First-principles data

crystal  space group  case  functional  remark  result  experiment
Zn2Pb2BiAsSb2  P1  -  HSE06  -  formation enthalpy 0.00 eV atom⁻¹  -
ScRuCo2C  P4/mmm  -2% biaxial strain in the (001) plane  r2SCAN  -  density of states within about 0.2 eV of the Fermi energy 0.393 states/eV per atom; spin polarisation of the electronic states near the Fermi level -23.88 %; maximum site-projected spin moment 0.742 Bohr magnetons; strain-induced change in total energy 11.16 meV per atom; average in-plane normal stress (+ tensile, − compressive) -7.548 GPa  -
Ir4CuAl3  P4/mmm  -  optB86b-vdW  -  average volume per atom 13.5 Å³ per atom  -
Mg2SiGeSe6  R3  -  BLYP  -  average volume per atom 23.9 Å³ per atom  -
zinc-blende GaSb  F-43m  [110]–[001] shear strain: +2.25%  HSE06  -  calculated band gap 0.70 eV  unstrained GaSb (sphalerite, F-43m): band gap = 0.7 eV
Ag2VPO6  C2/m  at 8 GPa  PBEsol  -  calculated band gap 1.59 eV  -
LiTlCl2  Cmcm  (010) in-plane biaxial strain of -1.5%  sX-LDA  -  calculated band gap 3.67 eV  -
Ti4IrAg  P4/mmm  -  HISS  without LO-TO splitting  maximum zone-center phonon frequency (no LO-TO splitting) 384 cm⁻¹  -
Au4PdIn  C2/m  -  LDA  -  density of states within about 0.2 eV of the Fermi energy 0.314 states/eV per atom  -
MoPdNi4  F-43m  -  PBEsol  -  B0 253 GPa  -
Li2ClBr  P-4m2  at 1 GPa  r2SCAN  -  length of lattice vector a 3.962 angstrom; unit-cell edge length c 5.546 angstrom; crystallographic density Dx 2.465 g/cc; average distance from each atom to its closest neighbor 2.389 angstrom; shortest Br–X distance (X in the first shell) 2.481 angstrom; longest center-to-vertex distance in the Br coordination polyhedron 2.481 angstrom  -
Ni6InSb  P-6m2  -  vdW-DF2  -  average volume per atom 14.2 Å³ per atom  -
MgZr3N  Pmmm  at 8 GPa  r2SCAN  -  density of states within about 0.2 eV of the Fermi energy 0.530 states/eV per atom  -
CsRbHCl  R3m  -  LDA  -  lowest optical phonon frequency at Γ (imaginary shown as negative) 58.22 cm⁻¹  -
Cd2HfO4  C2/m  (001) in-plane biaxial strain of +2.25%  HSE06  -  lowest optical phonon frequency at Γ (imaginary shown as negative) 59.85 cm⁻¹  -
HfZnCuAl  F-43m  -  MS0  doubtful  density of states within about 0.2 eV of the Fermi energy 0.275 states/eV per atom; Fermi velocity averaged over the Fermi surface 5.503 10⁵ m/s  -
CsRbLiInH6  P3m1  (0001) in-plane biaxial strain of -1.6%  PBEsol  -  strain-induced change in total energy 1.290 meV per atom; average in-plane normal stress (+ tensile, − compressive) -0.821 GPa  -
CsMg4P3  P4/mmm  -  PBEsol  -  formation enthalpy -0.66 eV atom⁻¹  -
Na2CdI4  Cmmm  -  PBEsol  -  orientationally averaged electronic relative permittivity εr,∞ 3.910; static refractive index n(0) averaged over directions 1.978  -
Cu5In  C2/m  (001) in-plane biaxial strain of +3%  HSE06  -  average volume per atom 14.1 Å³ per atom  -
KTlSi  P-6m2  -  PBEsol  -  average volume per atom 31.5 Å³ per atom  -
Be2Cd2Se3S  Cm  -  PBEsol  -  aggregate shear-wave velocity VS 2.392 km/s; elastic-constant Debye temperature TD 288.7 K  -
Mg2Zn3O5  I-4m2  -  PBEsol  -  elastic stiffness coefficient c13 122.0 GPa; elastic stiffness coefficient c33 156.8 GPa; elastic stiffness coefficient c44 67.96 GPa; isotropic Poisson ratio (VRH) 0.361; longitudinal wave velocity of the polycrystalline aggregate 6.479 km/s; aggregate shear-wave velocity VS 3.024 km/s  -
Cu5Pd  R32  -  PBEsol+SOC  -  calculated band gap 0.00 eV  -